Calculated properties

crystal, symmetry, case, method, ionisation energy [eV]
InAl3P2As2, Cm, "(010)-oriented surface, 8.0 Å film", LDA, 5.6